Calculated properties

* wurtzite AlN (P63mc), Mg on Al's site next to a vacancy of Al, charge 0, spin 1, about Cs symmetry, nucleus: N with 2 Al at 1.85 Å and 1 Mg at 2.02 Å, 3.5 Å from the atom with the most spin: HSE06 (remark: the ground state is unsure; may be spin-contaminated) net p spin on the atom (in its PAW sphere) -0.491 electrons
* α-Al2O3 (R-3c), interstitial Ta, charge -1, spin 1, about C1 symmetry, nucleus: O with 4 Al at 1.82 to 2.14 Å, 3.23 Å from the atom with the most spin: HSE06 (remark: this charge is never the stable one; the ground state is unsure) net p spin on the atom (in its PAW sphere) 0.019 electrons
* baddeleyite-type hafnium(IV) oxide, Cu_i–Mg_Hf center, charge +2, spin 1/2, about C1 symmetry, nucleus: O with 2 Hf at 2.12 to 2.17 Å and 1 Mg at 2.15 Å, with the most spin: HSE06 net p spin on the atom (in its PAW sphere) 0.646 electrons
* monoclinic zirconium(IV) oxide, Rh_Zr, charge 0, spin 1/2, about C1 symmetry, nucleus: O with 1 Rh at 1.90 Å and 2 Zr at 2.10 to 2.19 Å, 1.9 Å from the atom with the most spin: HSE06 net p spin on the atom (in its PAW sphere) 0.104 electrons